Computed values

Calculations on an interstitial Cu atom in cubic diamond (C) (uncharged, spin magnetic moment 1 μB) with DFT-r2SCAN (remark: rough, as its electronic state depends on the k-points; rough, as an atom is too loosely held to be harmonic; the force constants are rough) yield a minimum principal value of the onsite force-constant tensor Φii of the copper atom of 4.9 eV/Å², an on-site force constant of Cu along the intermediate principal axis of 33.3 eV/Å² and an on-site force constant of Cu along the stiffest direction of 71.1 eV/Å².

Calculations on Cu on Hf's site in monoclinic HfO2 (P21/c) (charge -2, 1 unpaired electron, Cu relaxed off the site) with DFT-r2SCAN yield a minimum principal value of the onsite force-constant tensor Φii of the copper atom of 4.3 eV/Å², an on-site force constant of Cu along the intermediate principal axis of 14.5 eV/Å² and an on-site force constant of Cu along the stiffest direction of 19.4 eV/Å².

Calculations on an interstitial Cu atom in diamond cubic Si (Fd3̄m, No. 227) (uncharged, spin magnetic moment 1 μB) with DFT-HSE06 yield a diagonal element of the isotropic on-site force-constant matrix of Cu of 3.1 eV/Å².